4H-carborundum, substitutional Mn on the Si site, on the 2a site with 4 C neighbours at a mean 1.88 Å | hybrid DFT (HSE06) | nearest-neighbor Mn-C distance (charge state +1): 1.91 Å | displacement of Mn from the lattice site in charge state +1: 0.02 Å | nearest-neighbor Mn-C distance (charge state 0): 1.96 Å | displacement of Mn from the lattice site in charge state 0: 0.05 Å | nearest-neighbor Mn-C distance (charge state -1): 2.00 Å | displacement of Mn from the lattice site in charge state -1: 0.04 Å